Computed values

AM05 gives NbTaC2 (P3m1, #156) a density of states within about 0.4 eV of the Fermi level of 0.326 states/eV per atom.